compound	space group	system	functional	remark	result
CsCl-type RuSi	Pm-3m	Sb substituting for Si, 1 in 16	SOGGA	doubtful: the average over energy may be far from the value at the Fermi level itself, and can even change the other way	electronic density of states near the Fermi level (within about 0.4 eV) 0.245 states/eV per atom
Cu7Co	P2/m	point defect Fe_Cu (site 4 of 5), 1 in 28	vdW-DF-cx	-	electronic density of states near the Fermi level (within about 0.4 eV) 0.550 states/eV per atom; spin polarization P close to the Fermi level -41.96 %; total magnetic moment per cell 8.309 μ_B; largest local spin magnetic moment μ_spin 2.663 μ_B
Mn2ZnO6	P-31m	neutral Mn vacancy, 27-atom cell	MS-PBEl	-	electronic density of states near the Fermi level (within about 0.4 eV) 0.305 states/eV per atom; spin polarization P close to the Fermi level 98.04 %; total magnetic moment per cell 5 μ_B; largest local spin magnetic moment μ_spin 2.491 μ_B
Ta2GaC MAX phase	P63/mmc	Bi substituting for Ga, 1 in 8	HSE	-	electronic density of states near the Fermi level (within about 0.4 eV) 0.320 states/eV per atom
W3V2N5	P-6m2	point defect Vac_V^0, 40-atom cell	WC	-	electronic density of states near the Fermi level (within about 0.4 eV) 0.447 states/eV per atom
CaYIr2Ga	C2	neutral Ca-on-Y antisite, 35-atom cell	HSE	-	electronic density of states near the Fermi level (within about 0.4 eV) 0.368 states/eV per atom
VHf6As2	P31m	point defect Zr_Hf (12-fold site), 1 in 18	LDA	-	electronic density of states near the Fermi level (within about 0.4 eV) 0.778 states/eV per atom
Nb2TaN3	Imm2	point defect V_N^0 (site 2 of 4), 24-atom cell	GGA-PBEsol	-	electronic density of states near the Fermi level (within about 0.4 eV) 0.294 states/eV per atom
Nb5Ru3	P4/mmm	neutral Nb-on-Ru antisite (site 2 of 2), 32-atom cell	vdW-DF3-opt2	-	electronic density of states near the Fermi level (within about 0.4 eV) 1.005 states/eV per atom
InAg2Se2S	Cc	-	r²SCAN	-	electronic density of states near the Fermi level (within about 0.4 eV) 0.522 states/eV per atom
NbZr2HfN4	P4/mmm	-	GGA-PBEsol	-	electronic density of states near the Fermi level (within about 0.4 eV) 0.328 states/eV per atom
BiAuOS	Cmme	-	HSE	-	electronic density of states near the Fermi level (within about 0.4 eV) 0.023 states/eV per atom
Co4GaSe8	I-4m2	S substituting for Se (4-fold site), 1 in 16	GGA-PBEsol	-	electronic density of states near the Fermi level (within about 0.4 eV) 0.582 states/eV per atom
Mn4CrO8	C2/m	neutral Mn vacancy (site 1 of 3), 26-atom cell	r2SCAN+rVV10	not the ground state	electronic density of states near the Fermi level (within about 0.4 eV) 0.086 states/eV per atom; spin polarization P close to the Fermi level 92.40 %; total magnetic moment per cell 29 μ_B; largest local spin magnetic moment μ_spin 4.148 μ_B
PtPdGe	P31m	point defect Al_Ge (next to 6 Pd and 3 Pt), 1 in 9	r²SCAN	-	electronic density of states near the Fermi level (within about 0.4 eV) 0.255 states/eV per atom
FeMnBaAs2	I-4m2	point defect Cu_Mn, 1 in 5	r2SCAN+rVV10	-	electronic density of states near the Fermi level (within about 0.4 eV) 0.572 states/eV per atom; spin polarization P close to the Fermi level -10.88 %; total magnetic moment per cell 32.41 μ_B; largest local spin magnetic moment μ_spin 3.907 μ_B